First-principles data

crystal & space group & theory & volume [Å3/atom] \\
\hline
As3CoMn3Rh2 & Amm2 & r2SCAN & 14 \\
Cd2CuGaTe4 & I-4 & HSE06 & 31 \\